compound; space group; system; method; remark; result; measured
NbCrN2; R-3m; -; DFT (PBEsol); -; volume 9.4 Å3/atom; -
AlGaTi2; Cmmm; -; DFT (PBE); -; "near-Fermi-level density of states (DOS, window half-width ≈ 0.2 eV) 0.854 states/eV per atom; mean Fermi velocity ⟨v_F⟩ 3.209 10⁵ m/s"; -
trigonal GST-225; -; biaxial ε_∥ = -1%, (0001) plane; HSE06 hybrid DFT; -; computed E_g^dir 0.531 eV; unstrained Ge2Sb2Te5 (hexagonal, P-3m1): optical gap = 0.5 eV
ZrSnSe4; I-4; biaxial ε_∥ = +3%, (001) plane; DFT (PBE); -; "hole effective mass (harmonic mean over directions) 1.035 m0; strain energy E_s 0.876 meV atom⁻¹; mean biaxial stress (tension positive) 0.207 GPa"; -
SrHfO3; P4/mbm; -; DFT (PBE); -; volume 13.9 Å3/atom; -
1T-vanadium(IV) telluride; P-3m1; -; PBE+D3(BJ); without LO-TO splitting; highest Γ-point phonon frequency 291 cm^-1; -
rutile MoO2; P42/mnm; +1.2% uniaxial strain along [001]; DFT (PBE); -; "largest local spin magnetic moment μ_spin 1.145 μB; strain energy E_s 1.625 meV atom⁻¹; applied uniaxial stress (σ > 0 for tension) 4.038 GPa"; -
KSbSe2; P2/c; biaxial ε_∥ = -1.5%, (100) plane; PET-MAD-S 1.6 (machine-learned potential); without LO-TO splitting; highest Γ-point phonon frequency 219 cm^-1; -
NbTaCN; Pmn21; -; PET-OMat-S (machine-learned potential); -; volume 11.3 Å3/atom; -
Si3GeN4SeO; P1; biaxial ε_∥ = +1.5%, (100) plane; DFT (PBE); -; electron effective mass m* 0.43 m0; -
SnGeSi4P8; Pm; -; DFT (PBE); -; "calculated density 2.983 g/cc; mean nearest-neighbour distance 2.297 Å; a-axis length 9.739 Å; lattice constant b 3.659 Å; c-axis length 9.828 Å; lattice angle β of the conventional cell 118.8 deg"; -
KLaGeO4; P4/nmm; -; MACE-MPA-0 (machine-learned potential); -; "G_H 54.09 GPa; isotropic Young's modulus in the Voigt–Reuss–Hill (VRH) scheme 137.4 GPa; C11 180.8 GPa; C12 72.08 GPa; C13 65.44 GPa; C33 137.3 GPa"; -
ZnGeN2 (zinc germanium dinitride); R3m; biaxial ε_∥ = +0.8%, (0001) plane; PW91; -; frequency of the lowest Γ-point optical mode (negative values denote imaginary frequencies) 119.3 cm^-1; -
InSe; -; sheet, +1% biaxial strain in its plane; GLLB-SC; -; computed E_g^dir 2.298 eV; -
MgPbO2; Amm2; -; MACE-MPA-0+D3(BJ) (machine-learned potential); -; ΔH_f -1.76 eV per atom; -
NaAlH4; I41/a; -4.5% biaxial strain in the (001) plane; DFT (PBE); -; "a-axis length 4.773 Å; c-axis length 11.47 Å; calculated density 1.373 g/cc; mean nearest-neighbour distance 1.739 Å; minimum first-shell distance around Al 1.632 Å; maximum first-shell bond length around aluminum 1.632 Å"; "unstrained NaAlH4 (scheelite type, I41/a): a = 5.024, c = 11.353 Å; unstrained NaAlH4 (tetragonal, I41/a): density = 1.28 g/cm³"